## amorphous InGaZnO4 with an O vacancy, quenched at a rate of 3 K/ps, no. of sampled sites that can trap electrons: 31, Fermi level position: CBM
HSE06 (relaxed in HSE06) results
remark: a learned potential made the glass; not checked against measurements
percentage of sites favoring the +2 charge state energetically: 65 %
percentage of sites favoring the 0 charge state energetically: 35 %